Within r²SCAN+D3(BJ)-ATM, LaPdSi (space group #109) is found to have a density of states within about 0.2 eV of the Fermi level of 0.554 states/eV per atom.
Y8InSe4(101) surface (space group #87) (11.3 Å film) was studied in HISS, where its density of states within about 0.2 eV of the Fermi level equals 0.519 states/eV per atom.
Within r²SCAN, NbGa(001) surface (space group #141) (19.7 Å film) is found to have a density of states within about 0.2 eV of the Fermi level of 0.528 states/eV per atom.
The (010) surface of VWMo2Si8 (space group Cmm2) (3.9 Å film) was studied in HSE06, where its density of states within about 0.2 eV of the Fermi level equals 0.807 states/eV per atom.